First-principles data

r2SCAN+rVV10 run on InBiBa2S5 (Cmc2_1) finished: avg. Bader charge (Ba) = 1.50 e, avg. Bader charge (Bi) = 1.33 e, avg. Bader charge (In) = 1.29 e, avg. Bader charge (S) = -1.12 e
r2SCAN run on spinel Cr2CdS4 finished: avg. Bader charge (Cd) = 0.94 e, avg. Bader charge (Cr) = 1.43 e, avg. Bader charge (S) = -0.95 e
r2SCAN+rVV10 run on PbCa2Cl6 (P-31m) finished: avg. Bader charge (Ca) = 1.60 e, avg. Bader charge (Pb) = 1.39 e, avg. Bader charge (Cl) = -0.76 e
r2SCAN+U run on VNbMnO6 (Pca2_1) finished: avg. Bader charge (Mn) = 1.66 e, avg. Bader charge (Nb) = 2.84 e, avg. Bader charge (V) = 2.34 e, avg. Bader charge (O) = -1.14 e
r2SCAN+U+rVV10 run on MnMgCl6 (C2) finished: avg. Bader charge (Mg) = 1.73 e, avg. Bader charge (Mn) = 1.66 e, avg. Bader charge (Cl) = -0.57 e
r2SCAN+U run on Fe3MnO5 (Cmcm) finished: avg. Bader charge (Mn) = 1.54 e, avg. Bader charge (Fe) = 1.74 e, avg. Bader charge (O) = -1.35 e
r2SCAN run on AuInGa3 (P21/m) finished: avg. Bader charge (Au) = -1.02 e, avg. Bader charge (In) = 0.22 e, avg. Bader charge (Ga) = 0.27 e
r2SCAN run on GaAgCu14 (Amm2) finished: avg. Bader charge (Cu) = 0.00 e, avg. Bader charge (Ag) = -0.24 e, avg. Bader charge (Ga) = 0.29 e
r2SCAN+rVV10 run on C16H9NO2S (P-1) finished: avg. Bader charge (C) = 0.17 e, avg. Bader charge (H) = 0.07 e, avg. Bader charge (O) = -1.19 e, avg. Bader charge (N) = -1.26 e, avg. Bader charge (S) = 0.27 e
r2SCAN run on SnAg3Y3S8 (R-3m) finished: avg. Bader charge (Ag) = 0.52 e, avg. Bader charge (Y) = 2.04 e, avg. Bader charge (Sn) = 1.70 e, avg. Bader charge (S) = -1.17 e
r2SCAN run on Fe4Pd15Cu (P4/mmm) finished: avg. Bader charge (Fe) = 0.85 e, avg. Bader charge (Pd) = -0.25 e, avg. Bader charge (Cu) = 0.28 e
r2SCAN run on Ga8PtMg2 (P4/mmm) finished: avg. Bader charge (Mg) = 1.60 e, avg. Bader charge (Pt) = -1.37 e, avg. Bader charge (Ga) = -0.23 e
r2SCAN+U run on Fe2MgBa2B2P4O18 (P1) finished: avg. Bader charge (Ba) = 1.69 e, avg. Bader charge (Mg) = 1.78 e, avg. Bader charge (Fe) = 1.50 e, avg. Bader charge (B) = 2.45 e, avg. Bader charge (P) = 3.88 e, avg. Bader charge (O) = -1.59 e
r2SCAN+rVV10 run on AuBa2TeSe5 (Cmc2_1) finished: avg. Bader charge (Ba) = 1.44 e, avg. Bader charge (Au) = -0.05 e, avg. Bader charge (Te) = 0.89 e, avg. Bader charge (Se) = -0.74 e
r2SCAN+U run on CaNiTiP3O12 (R3c) finished: avg. Bader charge (Ca) = 1.69 e, avg. Bader charge (Ni) = 1.59 e, avg. Bader charge (Ti) = 2.50 e, avg. Bader charge (P) = 3.90 e, avg. Bader charge (O) = -1.46 e
r2SCAN+rVV10 run on Sn2GeSe3 (Immm) finished: avg. Bader charge (Sn) = 0.92 e, avg. Bader charge (Ge) = 0.70 e, avg. Bader charge (Se) = -0.85 e
r2SCAN+rVV10 run on GaLiCs2P2 (Ibam) finished: avg. Bader charge (Cs) = 0.69 e, avg. Bader charge (Li) = 0.87 e, avg. Bader charge (Ga) = 0.78 e, avg. Bader charge (P) = -1.51 e
r2SCAN run on Co2YGe4 (Pnma) finished: avg. Bader charge (Y) = 1.63 e, avg. Bader charge (Co) = -0.41 e, avg. Bader charge (Ge) = -0.20 e
r2SCAN+rVV10 run on Ag2NaBr2Cl (Cmc2_1) finished: avg. Bader charge (Na) = 0.87 e, avg. Bader charge (Ag) = 0.51 e, avg. Bader charge (Br) = -0.58 e, avg. Bader charge (Cl) = -0.73 e
r2SCAN run on InMg2Sr3 (P-3m1) finished: avg. Bader charge (Sr) = 1.19 e, avg. Bader charge (Mg) = -0.84 e, avg. Bader charge (In) = -1.89 e
r2SCAN run on MoSnO4 (I4_1md) finished: avg. Bader charge (Sn) = 2.60 e, avg. Bader charge (Mo) = 2.35 e, avg. Bader charge (O) = -1.24 e
r2SCAN run on MgSc3 (Immm) finished: avg. Bader charge (Mg) = -1.17 e
r2SCAN run on In9Fe2Sr (P6/mmm) finished: avg. Bader charge (Sr) = 1.41 e, avg. Bader charge (Fe) = -0.21 e, avg. Bader charge (In) = -0.11 e
r2SCAN run on Sn5MgCa (Cmmm) finished: avg. Bader charge (Ca) = 1.33 e, avg. Bader charge (Mg) = 1.48 e, avg. Bader charge (Sn) = -0.56 e
r2SCAN+rVV10 run on SnBeRbBr5 (C2/c) finished: avg. Bader charge (Rb) = 0.86 e, avg. Bader charge (Be) = 1.69 e, avg. Bader charge (Sn) = 1.21 e, avg. Bader charge (Br) = -0.75 e
r2SCAN+rVV10 run on Sn2ZnK2Se6 (P4/ncc) finished: avg. Bader charge (K) = 0.82 e, avg. Bader charge (Zn) = 0.80 e, avg. Bader charge (Sn) = 1.29 e, avg. Bader charge (Se) = -0.84 e
r2SCAN+rVV10 run on ThK2I6 (P-31m) finished: avg. Bader charge (K) = 0.83 e, avg. Bader charge (Th) = 2.26 e, avg. Bader charge (I) = -0.65 e
r2SCAN run on In2Pt9W (P4/mmm) finished: avg. Bader charge (W) = 1.46 e, avg. Bader charge (Pt) = -0.41 e, avg. Bader charge (In) = 1.11 e
r2SCAN+rVV10 run on CdHg2Se3 (Cc) finished: avg. Bader charge (Hg) = 0.43 e, avg. Bader charge (Cd) = 0.80 e, avg. Bader charge (Se) = -0.56 e
r2SCAN run on Au2CuPd (P4/mmm) finished: avg. Bader charge (Pd) = 0.05 e, avg. Bader charge (Cu) = 0.40 e, avg. Bader charge (Au) = -0.23 e
r2SCAN run on MnCa2P2 (Ibam) finished: avg. Bader charge (Ca) = 1.43 e, avg. Bader charge (Mn) = 0.73 e, avg. Bader charge (P) = -1.80 e
r2SCAN run on Ni8FeS8 (Fm-3m) finished: avg. Bader charge (Ni) = 0.50 e, avg. Bader charge (Fe) = 1.04 e, avg. Bader charge (S) = -0.63 e